First-principles data

When ordered W0.5Mo0.5Te2 (space group Pm) (applied [010]–[001] shear of +4.5%) is calculated with rVV10, the mean distance to the nearest neighbour is 2.779 Å, the shortest distance from Mo to its first shell of neighbours is 2.736 Å and the longest distance from Mo to its first shell of neighbours is 2.909 Å. We ran DFT-LDA on MgGe2O4 (space group Imma) (with the lattice vectors of MgSn2O4) and found that its mean distance to the nearest neighbour is 1.975 Å and its mean distance from the Ge site to its first shell of neighbours is 2.098 Å. We ran GGA-PBEsol on cubic boron arsenide (space group F-43m) (applied [110]–[001] shear of +1.12%) and found that its mean distance to the nearest neighbour is 2.062 Å, its shortest distance from B to its first shell of neighbours is 2.062 Å and its longest distance from B to its first shell of neighbours is 2.076 Å. When an ultrathin sheet of Ge4SSeTe2 (under an in-plane biaxial strain of +3.2%) is calculated with rev-vdW-DF2, the mean distance to the nearest neighbour is 2.605 Å, the height between the outermost atoms is 8.446 Å, the shortest distance from Te to its first shell of neighbours is 2.754 Å and the longest distance from Te to its first shell of neighbours is 2.845 Å. When TiNiSi (space group F-43m) (uniaxial ε_[111] = +1.6%, ε⊥ = 0) is calculated with GGA-PBE, the mean distance to the nearest neighbour is 2.420 Å, the shortest distance from Si to its first shell of neighbours is 2.419 Å and the longest distance from Si to its first shell of neighbours is 2.449 Å. We ran GGA-PBEsol on KLaSn2Se6 (space group P4/mmm) (on the lattice of KLaSn2S6) and found that its mean distance to the nearest neighbour is 2.681 Å and its mean distance from the Se site to its 2 nearest neighbours is 2.559 Å. We ran GGA-PBE on calcium stannate (space group Pm-3m) (with the lattice vectors of PbSnO3) and found that its mean distance to the nearest neighbour is 2.234 Å and its mean distance from the Ca site to its 12 nearest neighbours is 2.918 Å. We ran GGA-PBEsol on HfTaNbN3 (space group I4mm) (with the lattice vectors of HfTaNbC3) and found that its mean distance to the nearest neighbour is 2.192 Å and its mean distance from the N site to its 6 nearest neighbours is 2.250 Å.